[DFT (PBEsol)] cubic Be2NiPt (Fm-3m, no. 225): ρ(300 K) for 8 nm × 8 nm wire = 21.6 μΩ-cm
[r2SCAN meta-GGA] monoclinic lithium nickelate (P2_1/c, no. 14) (remark: the magnetic order is undecided): total magnetic moment per atom = 0.00 μB/atom
[r2SCAN meta-GGA] rhombohedral HI2Lu (R3m, no. 160), temperature: 300, doping: 19: electron conductivity effective mass at room temperature and a carrier concentration of 10¹⁹ cm⁻³ = 0.74 m0, complexity factor at room temperature under 10¹⁹ cm⁻³ electron doping = 7.5, (S²σ)_max for electron doping along the highest-PF axis (CRTA, τ = 10 fs, T = 300 K) = 38.8 μW/(cm K²), conductivity effective mass m*_c for 10¹⁹ cm⁻³ p-type doping at room temperature = 1.02 m0, N_v*K* for 10¹⁹ holes/cm³ at room temperature = 1.4, p-type PF_max (best axis, 300 K, τ = 10 fs) = 5.7 μW/(cm K²)
[r²SCAN+rVV10] cubic In3Li (Pm-3m, no. 221): average volume per atom = 22.5 Å^3/atom